First-principles data

As measured, AlAs (F-43m) has a bulk modulus of 77 GPa (zincblende). Within DFT-r2SCAN, zinc-blende AlAs (F-43m) is found to have a bulk modulus B0 of 76 GPa.

Within PET-OMat-S (machine-learned potential), In2AlN3 (P3m1) is found to have a bulk modulus B0 of 136 GPa.